First-principles data

Calculations on CdGa₉Sb₉Se in R3m with an independent-particle absorption spectrum (r²SCAN, shifted to HSE06's gap) yield a calculated optical absorption edge minus bandgap of 0.32 eV, a birefringence Δn at 589 nm of 0.079 and an index of refraction at 589 nm of 4.54.
With r²SCAN, we obtain for Fe₅Ir₃ in Cmmm a magnetic moment of 2.31 μB per atom.
Calculations on CoMg₂O₈Ta₂ in C2/c with r²SCAN+U yield an E_form of -2.89 eV atom⁻¹.
Calculations on GePdSc₂ in Fm-3m with G0W0 from r²SCAN yield an inelastic lifetime τ of 2 eV electrons in the G0W0 approximation of 3.3 fs, a single-shot GW inelastic MFP of excited electrons at 2 eV of 1.2 nm, a single-shot GW inelastic MFP of excited electrons at 5 eV of 0.4 nm, an inelastic lifetime τ of 2 eV holes in the G0W0 approximation of 4.9 fs and an inelastic scattering length of holes at 2 eV in the G0W0 approximation of 3.7 nm.